{"compound": "Cd5Hg3S8", "space_group": "P3m1", "system": "-3% biaxial strain in the (0001) plane, other dimensions held", "method": "PET-MAD-S 1.6+D3(BJ) (machine-learned potential)", "lowest optical phonon frequency at Γ (imaginary shown as negative) [1/cm]": 10.94}
{"compound": "CCu3", "space_group": "P6_322", "method": "MACE-MPA-0 (machine-learned potential)", "GH [GPa]": 35.55, "E_VRH [GPa]": 97.42, "elastic stiffness constant C11 [GPa]": 174.9, "elastic stiffness constant C12 [GPa]": 111.1, "elastic stiffness constant C13 [GPa]": 101.9, "elastic stiffness constant C33 [GPa]": 150.6}
{"compound": "Hf2TiTe6", "space_group": "R-3", "method": "LDA", "electronic density of states near the Fermi level (within about 0.2 eV) [states/eV per atom]": 0.456}
{"compound": "LaLi2ScTe4", "space_group": "P2/m", "system": "keeping the Li2LaYTe4 lattice", "method": "r2SCAN", "theoretical band gap Eg [eV]": 1.3}
{"compound": "AlAuTa", "space_group": "P6_3/mmc", "method": "LDA", "electronic density of states near the Fermi level (within about 0.2 eV) [states/eV per atom]": 0.664}
{"compound": "Al3Hf2Ir", "space_group": "R-3m", "method": "PBEsol", "E_f [eV atom⁻¹]": -0.7}
{"compound": "B-O5Ta2", "system": "-0.5% (001) biaxial strain", "measured": "unstrained O5Ta2 (phase not stated): static permittivity 25 (bulk material)", "method": "r2SCAN", "static dielectric constant ε0": 31}
{"compound": "Mg6IrAg2", "space_group": "P-3m1", "method": "HSE06", "E_f [eV atom⁻¹]": -0.2}
{"compound": "Cl5CrLi2O", "space_group": "Cm", "method": "r2SCAN", "remark": "doubtful", "direction-averaged hole mass mh (harmonic mean) [m₀]": 3.547}
{"compound": "BeTe", "space_group": "P4_2/mnm", "method": "PET-OMAD-S (machine-learned potential)", "elastic Debye temperature θD [K]": 260.9}
{"compound": "AsGa3InNP2", "space_group": "Pmm2", "system": "+1.5% (001) biaxial strain", "method": "SCAN", "theoretical band gap Eg [eV]": 0.2}
{"compound": "RbSe3SiTl", "space_group": "P1", "method": "r2SCAN", "Rb–neighbour distance averaged over the 8 closest atoms [Å]": 3.644}
{"compound": "HgSSeZn", "space_group": "P3m1", "method": "r2SCAN", "volume per atom [Å³ per atom]": 24}
{"compound": "Rb3AuI2", "space_group": "I4/mmm", "method": "PBEsol", "electron effective mass [m₀]": 0.58}
{"compound": "IrNiRu2", "space_group": "Pmm2", "method": "MACE-MPA-0 (machine-learned potential)", "remark": "without LO-TO splitting", "ω_max(Γ) [1/cm]": 184}
{"compound": "InLaSi2", "space_group": "P-3m1", "system": "-1.5% (11-20) biaxial strain", "method": "PBEsol", "remark": "without LO-TO splitting", "ω_max(Γ) [1/cm]": 321}